{"formula": "Ge(111) with a full layer of H, one on each top Ge atom", "case": "etch step (*Ge)2GeI2 + I(g) → (*Ge)GeI3 + *Ge• (I• breaking the Ge-Ge back bond; once the site has reacted with 1 HI), periodic surface cell, 1.25 nm² in area", "xc": "r2SCAN+rVV10", "remark": "not checked against measurements; without the halogen atom's spin-orbit coupling", "adsorption energy before reaction (negative if bound) [eV]": -0.69, "reaction energy from the separated reactants to the product, at the best site found [eV]": -0.71}
{"formula": "amorphous In-Ga-Zn oxide (In:Ga:Zn = 2:3:1)", "case": "In atom (bonded to 6 O; 2.64 Å from the defect) at an O vacancy (charge +2; the missing O was bonded to 2 In, 1 Ga and 1 Zn; nearest metals In at 2.3 Å, In at 2.6 Å, Zn at 2.7 Å, Ga at 2.7 Å and In at 3.4 Å)", "xc": "HSE06 on r2SCAN geometries", "remark": "such values missed their lab check, which had only other elements; a learned potential made the glass", "¹¹⁵In nuclear quadrupole coupling constant (C_Q) [MHz]": 225}
{"formula": "A-type La2O3", "case": "Y-H pair (Y_La–H_i), charge -1, Cs symmetry, atom: the defect's H, with 6 O and 6 La as neighbours", "xc": "r2SCAN", "single-atom spring constant k_max along the stiffest direction with all other atoms clamped [eV/Å²]": 3.60, "on-site IFC (intermediate axis, other atoms fixed) [eV/Å²]": 3.30, "self-force constant along the softest principal axis with the rest of the lattice frozen [eV/Å²]": 1.83, "harmonic zero-point energy difference (H minus D) [meV]": 47}
{"formula": "adlayer of iPr-amd on Al-terminated Ni2Al3(10-11)", "case": "1.93 nm² cell, iPr-amd: N,N'-diisopropylacetamidinate", "xc": "rev-vdW-DF2", "remark": "not checked against measurements; a forced packing, past saturation", "adsorbate formation energy, averaged over all adsorbates at 2.6/nm², with respect to CH4(g), NH3(g) and H2(g) [eV]": 5.88}
{"formula": "β-Si3N4", "case": "substitutional Re impurity at the Si site, charge +1, spin 1, about Cs symmetry, nucleus: N with 2 Si at 1.73 to 1.74 Å and 1 Re at 1.90 Å, 1.9 Å from the atom with the most spin, mean of 2 alike", "xc": "HSE06", "nitrogen-14 hyperfine interaction tensor eigenvalue closest to zero [MHz]": -2.78, "¹⁴N A-tensor eigenvalue of intermediate magnitude [MHz]": -4.45, "largest-magnitude principal value of the ¹⁴N hyperfine tensor [MHz]": 5.33, "core spin-polarisation contribution to the ¹⁴N Fermi contact term [MHz]": -2.94}
{"formula": "wurtzite GaN", "case": "Fe-vacancy pair (Fe_Ga–V_N), total magnetization (μB): 5 for q = +1, 4 for q = 0", "xc": "DD-r2SCAN + one-dimensional multiphonon theory with HSE06 coupling", "remark": "other routes probably dominate; such values missed their lab check badly, and real capture can be far faster", "direct multiphonon hole capture cross-section at room temperature, charge state 0 [cm²]": 1.4e-23}
{"formula": "interstitial-type O defect near the boundary of non-crystalline Al2O3 on non-crystalline InGaZn4O7", "case": "6.7 Å into amorphous InGaZn4O7 from interface 1, bonded to 2 O at charge +2 and to 1 Ga + 1 In + 2 Zn at charge -2", "xc": "HSE06", "remark": "one site in one model; a metastable level; the glass itself may hold the carrier; this method missed its lab check; includes rebonding", "ΔQ = (Σ mi ΔR_i²)^½ between charge states +2 and +1 [amu^½ Å]": 10.0}
{"formula": "otherwise H-passivated 4H-SiC(0001) surface with bilayer-high steps", "case": "reaction SiH2Cl* + H* → SiH2* + HCl(g) (elimination from an adsorbed fragment; the group's Cl leaves with the other site's H, and its Si atom bonds to that site) at an atom of a step's edge and a top atom bonded to it (C-SiH2Cl and Si-H), slab model with a 2.62 nm² lateral cell", "xc": "transition-state theory on RPBE//r2SCAN+rVV10", "remark": "not checked against measurements; the reference surface relaxed to a lower form", "log₁₀ of the first-order rate constant for barrier crossing at 1100 °C, in s⁻¹": 5.4, "log₁₀ of the first-order rate constant for barrier crossing at 1350 °C, in s⁻¹": 6.8, "log₁₀ of the first-order rate constant for barrier crossing at 1600 °C, in s⁻¹": 7.8}
{"formula": "perovskite-phase SrZrO3 with Cd occupying 1 of the Sr sites in 8 formula units", "case": "zero-stress equilibrium, Pm structure, pseudocubic a ≤ b ≤ c", "xc": "PBEsol", "remark": "the same calculation in PBEsol on the r2SCAN+rVV10 structure missed its lab check", "optical dielectric constant along the a axis": 4.74, "ε∞ (E ∥ b)": 4.84, "optical permittivity ε∞ along c": 4.75}
{"formula": "amorphous Al2O3 on amorphous InGa3Zn2O8", "case": "O atom (bonded to 1 H at 0.99 Å, 1 Al at 1.83 Å and 1 Ga at 1.96 Å; bonded to the added H; at the interface) at an O vacancy with added 2 H (charge +4; 0.7 Å into the amorphous InGa3Zn2O8 from the interface) in a stack", "xc": "HSE06 ΔSCF", "remark": "atoms' shifts narrowly missed their lab check; one small model of the interface; includes a wider rearrangement of the stack; the passivant doesn't stay bonded at the defect", "core-level O 1s binding-energy shift (relative to the mean line inside the atom's own layer without the defect) [eV]": 2.71}
{"formula": "Co1 Si2", "sg": "Fm-3m", "case": "substitutional Re impurity at the Si site, element-rich limits at μi = μi(pure element) or where a vacancy formation energy reaches zero, other compounds neglected", "xc": "RPBE on r2SCAN geometries", "remark": "not checked against measurements", "heat of solution of bulk rhenium at the Co-rich limit [eV]": 0.12, "heat of solution of bulk rhenium at the Si-rich limit [eV]": 0.74}
{"formula": "(01-12) FeF3 at the fivefold site", "case": "reaction Fe* + 3 F* + 2 HCl(g) → Fe vacancy + FeFCl2(g) + 2 HF(g) at a top Fe atom (originally bonded to 5 F), periodic surface cell, 1.33 nm² in area", "xc": "r2SCAN+rVV10", "remark": "this method missed its lab check on which materials etch", "overall reaction energy per removed atom [eV]": 4.25}
{"formula": "isolated Nb adatom on Ag(111) at an A step (square microfacet)", "xc": "transition-state theory on RPBE with r2SCAN+rVV10's prefactor", "remark": "the same calculation in r2SCAN+rVV10 missed its lab check on barriers; the adatom is metastable, as it's lower once it enters or rearranges the surface; only a scale, as the barrier is under 3 kT", "Γ_hop per path on the terrace at 25 °C [s⁻¹]": 2e+11, "Γ_hop per path on the terrace at 100 °C [s⁻¹]": 2.8e+11, "Γ_hop per path on the terrace at 250 °C [s⁻¹]": 4e+11, "Γ_hop per path on the terrace at 400 °C [s⁻¹]": 4.9e+11}
{"formula": "amorphous In-Ga-Zn oxide (In:Ga:Zn = 1:1:2)", "case": "O atom (neighbours Ga at 1.86 Å (which has 4 O), Zn at 2.07 Å (4 O), Zn at 2.19 Å (4 O), In at 2.20 Å (5 O); 2.89 Å from the defect) at an O vacancy (charge 0; the missing O was bonded to 1 In, 1 Ga and 2 Zn; nearest metals Zn at 1.8 Å, In at 1.9 Å, Zn at 1.9 Å, Ga at 2.5 Å and Zn at 3.4 Å)", "xc": "r2SCAN ΔSCF", "remark": "not checked against measurements; a learned potential made the glass", "ΔBE(O 1s) relative to the O mean in the defect-free film [eV]": 0.77}
{"formula": "AlH* → Al* + H* on Pt(111)", "xc": "rev-vdW-DF2", "remark": "this method puts whole depositions too far uphill", "ΔE_rxn (species adsorbed separately) [eV]": -0.02}
{"formula": "In2SeTe bilayer of GaSe-type layers in AbbA CbbC stacking, the lower layer Te-In-In-Se and the upper Se-In-In-Te from the bottom", "case": "sites labeled bottom to top, uppercase for anions and lowercase for cations", "xc": "HSE06 on r2SCAN+rVV10 geometries", "remark": "not checked against measurements", "VBM relative to the vacuum level above (at 0.12 of the way from Γ to K) [eV]": -5.636, "share of the VBM partial charge density in layer 1 from the bottom [%]": 50, "share of the VBM partial charge density in layer 2 from the bottom [%]": 50, "EC(Γ) − E_vac,top [eV]": -4.150, "fraction of the CBM state localized on layer 1 from the bottom [%]": 50, "fraction of the CBM state localized on layer 2 from the bottom [%]": 50}